{"compound": "alpha-Zr", "space_group": "P6_3/mmc", "method": "r²SCAN+rVV10", "change in equilibrium volume relative to rev-vdW-DF2 [%]": 1.5}
{"compound": "fcc Pt", "method": "optB88-vdW", "change in equilibrium volume relative to rev-vdW-DF2 [%]": 2.0}